Computed values

spinel Ni2GeO4; r2SCANh; theoretical width of the largest electronic gap close to EF 3.435 eV; theoretical energy separation between the highest filled and lowest empty states 3.435 eV; largest single-site spin moment (m_max) 1.722 μ_B [measured: ordered moment 2.2 μB (spinel, for Ni, neutron diffraction)]
Zr2V3Al (R-3m); PET-OMAD-S (machine-learned potential); bulk modulus B 125 GPa
(101) rutile WO2 surface, t_film = 4.7 Å; DFT-HSE06 (remark: doubtful: it includes the strain energy of another functional's geometry); surface energy γ 1.1 J/m^2
SrAuZn2Ge (Fmm2); DFT-HSE06; theoretical energy gap 0.0 eV
(010) Cs2HfCl4Br2 surface (C2/m), t_film = 14.7 Å; DFT-HSE06; mean NN distance 2.730 Å; slab thickness d between the centres of the outermost atoms 14.62 Å; smallest interatomic separation 2.387 Å
Si6CGe5 (Pm), neutral C interstitial, 24-atom cell; rev-vdW-DF2 (remark: doubtful: the average over energy may be far from the value at the Fermi level itself, and can even change the other way); electronic DOS in a window of about ±0.4 eV centered on the Fermi energy 0.102 states/eV per atom
Hf4Nb2C3N3 (P2/m), neutral Hf-on-Nb antisite defect (next to 4 C and 2 N), 24 atoms per supercell; DFT-r2SCAN; mean radial displacement of the defect's first coordination shell (positive outward) 0.007 Å; maximum atomic displacement in the host lattice 0.015 Å
Ti2Al5 (I4/mmm); DFT-r2SCAN; electronic DOS in a window of about ±0.4 eV centered on the Fermi energy 0.654 states/eV per atom